DFT results

monoclinic iron(II) dihydrogen diphosphate (FeH2P2O7) (C2/c), at 600 K by r2SCAN+U → phonon frequency at which cumulative κ_lat reaches 50% of the total 65 cm^-1, phonon frequency at which cumulative κ_lat reaches 90% of the total 247 cm^-1
monoclinic CsCr5Se8 (C2/m), at 300 K by r²SCAN → phonon frequency at which cumulative κ_lat reaches 50% of the total 55 cm^-1, phonon frequency at which cumulative κ_lat reaches 90% of the total 118 cm^-1
tetragonal K3Ni2F7 (I4/mmm), at 300 K by r2SCAN+U → phonon frequency at which cumulative κ_lat reaches 50% of the total 70 cm^-1, phonon frequency at which cumulative κ_lat reaches 90% of the total 249 cm^-1
triclinic V2Si4O11 (P-1), at 300 K by r2SCAN+U → phonon frequency at which cumulative κ_lat reaches 50% of the total 66 cm^-1, phonon frequency at which cumulative κ_lat reaches 90% of the total 224 cm^-1